DFT results

compound	symmetry	experiment	method	result
Pb₃Fe₂F₁₂	P1̄, #2	-	r2SCAN+U	E_form -2.62 eV/atom
CaY₂Te₂Se₂	P2/m, #10	-	r2SCAN	crystal density 4.71 g/cc; decomposition energy ΔE_d (compound minus competing phases) 22 meV atom⁻¹; E_coh 4.82 eV/atom
NiVO₃	P1̄, #2	-	r2SCAN+U	B_0 198 GPa
CsCl-type CaHg	Pm3̄m, #221	formation enthalpy = -114 kJ/mol (298 K, Knudsen effusion mass spectrometry)	the RPA on formation and cohesion (on r2SCAN's orbitals)	cohesive energy E_coh from ACFDT-RPA 1.52 eV/atom; ΔE_f^RPA -0.54 eV/atom
(213̄1)-oriented Ti₂SnO₆ surface	P3̄1m, #162	-	r2SCAN	surface energy per unit area 1.13 J m-2
Ca₂BiInO₆	R3, #146	-	AFQMC on cohesion (with the RPA's size correction)	AFQMC cohesive energy 4.67 eV/atom; proportion of the cohesion energy arising from correlation effects 46 %
Nb₂Mn	I4/mmm, #139	-	r2SCAN	net spin moment 0.00 μ_B/atom
manganese metasilicate	C2/c, #15	MnSiO3 (P-1): formation enthalpy = -315.7 kcal/mol (298 K, crystalline)	HSE06	E_form -2.56 eV/atom
(111)-oriented V₆NiGa surface	Pm3̄, #200	-	r2SCAN	surface energy per unit area 2.55 J m-2
B2 cobalt monosilicide	-	-	r2SCAN	maximum on-site magnetic moment 0.97 Bohr magnetons; magnetisation μ_0M 0.51 T; abs((N_↑ − N_↓)/(N_↑ + N_↓)) at E_F 41 %; energy change from FM to the most stable non-FM ordering 61.2 meV per magnetic atom
CuAuF₅	P1̄, #2	-	r2SCAN+U	maximum on-site magnetic moment 0.80 Bohr magnetons; magnetisation μ_0M 0.00 T; energy change from FM to the most stable non-FM ordering -50 meV per magnetic atom
La₃RhPd	P2₁/c, #14	-	r2SCAN	net spin moment 0.00 μ_B/atom